La5PtZn4 (space group P4/mmm) by PET-OMat-S (machine-learned potential) (remark: without LO-TO splitting) -> ω_max(Γ) 119 1/cm
BrI5PbTh (space group Cc), Ta incorporated on the Th sublattice (Ta_Th), site fraction 1/4 by HSE06 -> a 7.642 Å, cell length b 13.32 Å, length of lattice vector c 13.99 Å, average of the 6 shortest interatomic distances from the doping site 2.756 Å, per-atom volume change ΔV/V0 -2.803 %
GaLa2Pt (space group P2_1/m), neutral interstitial N atom (N_i), relative to the pure elements, supercell of 32 atoms by HSE06 (remark: doubtful: it includes the strain energy of another functional's geometry) -> E_f -1.31 eV
Al2NP (space group P4/mmm) by HSEsol -> theoretical energy gap 0.00 eV
MgPb7S8 (space group C2/m) by PBEsol -> volume per atom 24.7 Å^3/atom
(010) AsPVW surface (space group Pmn2_1), 5.7 Å thick film by r2SCAN -> specific surface energy 2.17 J m-2
(010) ordered Cd0.25Zn0.75Te surface (space group Cm), 10.9 Å thick film by PBEsol -> theoretical energy gap 1.59 eV
Ba3Ga2In3 (space group P6_3/mmc), neutral interstitial N atom (N_i), relative to the pure elements, supercell of 32 atoms by PET-OMat-S (machine-learned potential) -> E_f -0.05 eV
As2GeMg (space group I-42d), Ta incorporated on the Ge sublattice (Ta_Ge), site fraction 1/8 by optB88-vdW -> total magnetization of the cell 1 μB, largest atomic spin magnetic moment 0.445 μB
In2Ga3PSb4 (space group R3m), (11-20) surface, 4.3 Å film by HSE06 -> EA 3.59 eV
(110) CuPd8 surface (space group I4/mmm), 17.3 Å thick film by PBEsol -> work function Φ 5.23 eV
Ca2Pd3Sn2 (space group R3m), Na incorporated on the Ca sublattice (Na_Ca) (11-fold site), 25% Na doping by r2SCAN -> mean density of states in a window of roughly ±0.4 eV centred on EF 0.460 states/eV per atom